Computed values

Crystal; Space group; Case; Functional; Specific surface energy [J m-2]
Lu2CTe; #194; (10-10)-oriented surface; r2SCAN+rVV10; 1.04
Nb4W5; I4/mmm; (110) surface; r2SCAN; 2.97
barium titanium sulfide (Ba2TiS4); #62; (010)-oriented surface; r2SCAN+rVV10; 0.48
strontium magnesium uranium oxide (Sr2MgUO6); #14; (11-1)-oriented surface; r2SCAN; 1.12